First-principles data

hydroxyl-covered anatase TiO₂(001) with a terminal OH density of 4.7 × 10¹⁴ cm⁻², C atom (in C2H6Al; bonded to 3 H and Al; C-Al 1.95 Å) of the adsorbed product of the step O-H* + AlMe3 → O-AlMe2* + CH4, coverage 0.78 per nm²
functional: r2SCAN+rVV10
remark: the real surface's full reconstruction is left out; the product may have lower forms
d_C-H: 1.09 Å
height relative to the topmost heavy atom of the surface before adsorption: 1.8 Å

amorphous SiO2 with 2.1 OSiMe3 and 2.1 OH per nm², surface C atom (bonded to 3 H, and to C of the adsorbate; 1.6 Å below the adsorbate-free surface's top heavy atom) beside reacted 3-hexyne (turned into C7H13 (with CH3 from the slab, on Si)), coverage 0.69 per nm²
functional: r2SCAN+rVV10
remark: one small patch, and a learned potential made the glass; the surface is metastable, as it has a lower form; other products may be lower
d_C-H: 1.09 Å
C–C bond length to the adsorbate: 1.50 Å

pristine Mo(110), C atom (bonded to H and 2 C, and to 3 Mo of the surface) of intact adsorbed MgCp2, coverage 0.89 per nm²
functional: r2SCAN+rVV10
remark: partly dissociated, with a bond stretched by over 18%
d_C-H: 1.16 Å
shortest C–C bond: 1.47 Å
upper end of the C–C bond-length range: 1.48 Å
shortest C(adsorbate)–Mo(surface) bond length: 2.35 Å
max. C-Mo bond length (adsorbate-substrate): 2.60 Å
height relative to the topmost heavy atom of the surface before adsorption: 1.9 Å

0.25 ML O(hcp)/Ru(0001)-(2×2), C atom (bonded to H and 2 C; one of 4 alike) of intact adsorbed NiCp2, coverage 0.99 per nm²
functional: r2SCAN+rVV10
remark: partly dissociated, with a bond stretched by over 18%
d_C-H: 1.08 Å
shortest C–C bond: 1.38 Å
upper end of the C–C bond-length range: 1.42 Å
height relative to the topmost heavy atom of the surface before adsorption: 2.2 Å

bare Al(111), C atom (in C5H5; bonded to H and 2 C; one of 4 alike) of the adsorbed product of the step RuCp2 → Ru(C5H5)* + C5H5*, coverage 0.91 per nm²
functional: r2SCAN+rVV10
remark: the product may have lower forms
d_C-H: 1.08 Å
shortest C–C bond: 1.40 Å
upper end of the C–C bond-length range: 1.43 Å
height relative to the topmost heavy atom of the surface before adsorption: 2.7 Å

hydroxyl-terminated wurtzite ZnO(0001) with bridging OH at a surface density of 5.6 nm⁻², C atom (bonded to H and 2 C; one of 3 alike) of intact adsorbed pyridine, coverage 0.92 per nm²
functional: r2SCAN+rVV10
remark: the slab has an unscreened polarization field; a bond of the surface opens
d_C-H: 1.08 Å
shortest C–C bond: 1.38 Å
upper end of the C–C bond-length range: 1.39 Å
height relative to the topmost heavy atom of the surface before adsorption: 2.5 Å

bare Cu(100), C atom (in C5H5; bonded to H and 2 C, and to Cu of the surface; one of 4 alike) of reacted MgCp2 (split into C5H5Mg (on Cu) and C5H5 (on Cu)), coverage 0.99 per nm²
functional: r2SCAN+rVV10
remark: other products may be lower
d_C-H: 1.08 Å
shortest C–C bond: 1.42 Å
upper end of the C–C bond-length range: 1.43 Å
distance from adsorbate C to the bonded surface Cu atom: 2.21 Å
height relative to the topmost heavy atom of the surface before adsorption: 2.2 Å

amorphous HfO₂ surface at a coverage of 6.7 F atoms per nm², C atom (bonded to 3 H and Si; one of 3 alike) of intact adsorbed SiHMe3, coverage 0.84 per nm²
functional: r2SCAN+rVV10
remark: one small patch, and a learned potential made the glass; the surface is metastable, as it has a lower form
d_C-H: 1.09 Å
d_C-Si: 1.86 Å
height relative to the topmost heavy atom of the surface before adsorption: -0.6 Å

clean (100) surface of MgO, C atom (bonded to 3 H and C; one of 3 alike) of intact adsorbed AlEt3, coverage 0.71 per nm²
functional: r2SCAN+rVV10
d_C-H: 1.09 Å
d(C–C): 1.54 Å
height relative to the topmost heavy atom of the surface before adsorption: 4.2 Å

β-Ga₂O₃ (010) surface without adsorbates, C atom (bonded to H and 2 C; one of 5 alike) of intact adsorbed aniline, coverage 0.73 per nm²
functional: r2SCAN+rVV10
remark: the surface is metastable, as it has a lower form
d_C-H: 1.08 Å
d(C–C): 1.39 Å
height relative to the topmost heavy atom of the surface before adsorption: 3.0 Å

hydroxylated monoclinic ZrO2(-111), with 4.5 bridging OH per nm², C atom (bonded to 3 H and C; one of 3 alike) of intact adsorbed NEt3, coverage 0.75 per nm²
functional: r2SCAN+rVV10
d_C-H: 1.09 Å
d(C–C): 1.53 Å
height relative to the topmost heavy atom of the surface before adsorption: 3.3 Å

a-InGaZnO₄ with OH coverage of 6.9 nm⁻², C atom (in C8H20N2OTa; bonded to 3 H and C; one of 5 alike) of the adsorbed product of the step O-Ta(NtBu)(NEt2)2* + H2O → O-Ta(NtBu)(NEt2)(OH)* + HNEt2 (earlier: Ta(NtBu)(NEt2)3 binds at O-H and loses NEt2 as HNEt2), coverage 0.86 per nm²
functional: r2SCAN+rVV10
remark: one small patch, and a learned potential made the glass; the surface is metastable, as it has a lower form; the product may have lower forms
d_C-H: 1.09 Å
d(C–C): 1.53 Å
height relative to the topmost heavy atom of the surface before adsorption: 3.1 Å

(3OH + H₂O)/GaN(0001) with one adsorbate on each top-layer Ga, C atom (in C6H8N, which has no bond to the surface; bonded to H and 2 C; one of 5 alike) of reacted aniline (turned into C6H8N (with H from the slab, with no bond to the surface)), coverage 0.95 per nm²
functional: r2SCAN+rVV10
remark: the slab has an unscreened polarization field; the surface is metastable, as it has a lower form; other products may be lower
d_C-H: 1.08 Å
d(C–C): 1.39 Å
height relative to the topmost heavy atom of the surface before adsorption: 4.4 Å

adsorbate-free In₂O₃(111) in the bixbyite structure, C atom (bonded to H and 2 C) of intact adsorbed acetylacetone (enol), coverage 0.56 per nm²
functional: r2SCAN+rVV10
remark: at best metastable, as a reacted form is lower
d_C-H: 1.08 Å
shortest C–C bond: 1.35 Å
upper end of the C–C bond-length range: 1.50 Å
height relative to the topmost heavy atom of the surface before adsorption: 1.9 Å

(2×2)-O_fcc/Ir(111) at θ_O = 0.25, C atom (bonded to H, 2 C and Ir; C-C 1.45 to 1.53 Å, C-Ir 2.17 Å) of intact adsorbed (1,3-cyclohexadiene)(methylcyclopentadienyl)iridium, coverage 0.98 per nm²
functional: r2SCAN+rVV10
remark: partly dissociated, with a bond stretched by over 18%; a bond of the surface opens
d_C-H: 1.08 Å
height relative to the topmost heavy atom of the surface before adsorption: 2.4 Å

clean NiSi(010) surface (indexed in Pnma with b as the shortest axis), C atom (in C3H9Si; bonded to 3 H and Si; one of 3 alike) of reacted SiMe3(NHSiMe3) (split into C3H9Si (on Si) and C3H10NSi (on Si)), coverage 0.44 per nm²
functional: r2SCAN+rVV10
remark: the thin slab distorts; the surface is metastable, as it has a lower form; other products may be lower
d_C-H: 1.09 Å
d_C-Si: 1.88 Å
height relative to the topmost heavy atom of the surface before adsorption: 3.4 Å

dimerized Si(100) (2×1) fully covered by OH/H pairs, one per dimer, with the OH groups in line along one side of the row, C atom (in C10H10Ni; bonded to H and 2 C, and to Si of the surface; one of 2 alike) of reacted NiCp2 (inserted into a surface Si-Si bond), coverage 0.85 per nm²
functional: r2SCAN+rVV10
remark: the surface is metastable, as it has a lower form; other products may be lower
d_C-H: 1.10 Å
shortest C–C bond: 1.52 Å
upper end of the C–C bond-length range: 1.56 Å
distance from adsorbate C to the bonded surface Si atom: 1.91 Å
height relative to the topmost heavy atom of the surface before adsorption: 0.1 Å

hydroxylated α-Al₂O₃ (0001) facet with bridge-bonded OH at a surface concentration of 15.3/nm², C atom (bonded to 3 H and C; one of 5 alike) of intact adsorbed Nb(OEt)5, coverage 0.73 per nm²
functional: r2SCAN+rVV10
d_C-H: 1.09 Å
d(C–C): 1.52 Å
height relative to the topmost heavy atom of the surface before adsorption: 3.3 Å

Si₀.₅Ge₀.₅(100) with OH and H coadsorbed at the Si and Ge sites, respectively, of every dimer, on alternate sides of the row, C atom (in C2H5Zn; bonded to 2 H, C and Zn) of reacted ZnEt2 (split into C2H5Zn (on Ge and O) and C2H5 (on Si)), coverage 0.82 per nm²
functional: r2SCAN+rVV10
remark: one random arrangement of the alloy; other products may be lower
d_C-H: 1.09 Å
d(C–C): 1.53 Å
d_C-Zn: 1.95 Å
height relative to the topmost heavy atom of the surface before adsorption: 2.5 Å